First-principles data

Crystal  Case  Method  Remark  Lower limit of log10 of the uptake rate on TiSi2(001) over that on SiO2 (150 °C)  Upper limit of log10 of the uptake rate on TiSi2(001) over that on SiO2 (150 °C)
bare C54-TiSi₂(001) surface relative to amorphous SiO₂ (OH density 4.1 nm⁻²)  initial uptake of Hf(NO3)4 with no inhibitor, at 10 Pa precursor  transition-state theory on r2SCAN+rVV10 (no better than guessing on published processes)  this method missed its lab check on sticking probabilities; first steps on ideal surfaces, not a film's selectivity; one patch of a glass that a learned potential made; the limits are for a further step that takes 1 s or no time; the slab has a lower form; this approach missed its lab check on selectivity; uptake on TiSi2(001) may be too high  0.0  1.8